Task: estimate the MACE-MPA-0 (machine-learned potential) result for In2GaAlN4 [P-42m].
Answer: volume per atom 13.3 Å3/atom

Task: estimate the DFT (LDA) result for PbSnSeTe [P4/mmm].
Answer: volume per atom 29.0 Å3/atom

Q: What does DFT-r2SCAN give for Nb2CIn MAX phase [P63/mmc]?
A: The volume per atom is 15.8 Å3/atom.

Task: estimate the DFT-PBEsol result for Ti2RhCu [P4/mmm].
Answer: volume per atom 14.2 Å3/atom